{"formula": "NdCuAl3", "sg": "#107", "case": "(100) surface plane, 6.3 Å film", "xc": "DFT (PBEsol)", "work function φ [eV]": 3.83}
{"formula": "Sr2PdCuAs4", "sg": "#38", "case": "(110) surface plane, 7.9 Å film", "xc": "vdW-DF3-opt1", "work function φ [eV]": 3.91}
{"formula": "HfZr3Pd2", "sg": "#99", "case": "(110) surface plane, 9.3 Å film", "xc": "r2SCAN meta-GGA", "work function φ [eV]": 3.76}
{"formula": "TiNb2Sn", "sg": "#216", "case": "(110) surface plane, 9.3 Å film", "xc": "WC", "work function φ [eV]": 4.05}
{"formula": "BaAg5Ga2", "sg": "#71", "case": "(010) surface plane, 11.3 Å film", "xc": "r²SCAN+D4", "work function φ [eV]": 3.55}
{"formula": "Sc3CoCu2", "sg": "#65", "case": "(010) surface plane, 20.2 Å film", "xc": "HSE06 hybrid DFT", "work function φ [eV]": 3.63}
{"formula": "Zr4CuC2N", "sg": "R-3m", "case": "(11-20) surface, 6.6 Å film", "xc": "r2SCAN meta-GGA", "work function φ [eV]": 2.93}
{"formula": "BaNi2Ga2", "sg": "#139", "case": "(100) surface plane, 4.2 Å film", "xc": "HSE06 hybrid DFT", "work function φ [eV]": 2.50}
{"formula": "Mg2Ag2In", "sg": "#127", "case": "(100) surface plane, 11.3 Å film", "xc": "DFT (PBEsol)", "work function φ [eV]": 3.81}
{"formula": "FePt3", "sg": "#194", "case": "(10-11) surface plane, 9.7 Å film", "xc": "HSE06 hybrid DFT", "work function φ [eV]": 4.84}
{"formula": "YSiTe3", "case": "neutral Y vacancy (V_Y) in a sheet, 40-atom cell", "xc": "TASK", "work function φ [eV]": 5.91}
{"formula": "TaMo", "sg": "C2/m", "case": "(100) surface, 7.9 Å film", "xc": "HISS", "work function φ [eV]": 3.85}
{"formula": "FeCo6Pd", "sg": "#156", "case": "(11-20) surface plane, 5.0 Å film", "xc": "DFT (PBEsol)", "work function φ [eV]": 4.53}
{"formula": "Ni3Si4", "sg": "C2/m", "case": "(001) surface, 17.9 Å film", "xc": "MS-PBEl", "work function φ [eV]": 4.37}
{"formula": "YTaN2", "sg": "#194", "case": "(11-20) surface plane, 7.9 Å film", "xc": "vdW-DF3-opt1", "work function φ [eV]": 3.40}
{"formula": "VRh2", "case": "(100) film, about 10 Å thick, with Pt for the outermost Rh", "xc": "r2SCAN meta-GGA", "work function φ [eV]": 4.75}